First-principles data

| Formula | Space group | Case | Theory | Result | lab value |
|---|---|---|---|---|---|
| Si | C2/m | +0.8% biaxial strain in the (001) plane | PBEsol | length of lattice vector a 13.93 Å; lattice parameter b 3.877 Å; unit-cell parameter c 6.300 Å; D_calc 2.208 g/cm3; mean nearest-neighbour (NN) spacing 2.343 Å; d_min(Si–first shell) 2.317 Å | unstrained Si (Fd-3m): density = 2.33 g/cm³ (bulk) |
| TiMoRu2 | P4/mmm | +3% uniaxial strain along [001] | PBE | strain averaged over the two transverse directions -1.061 % | - |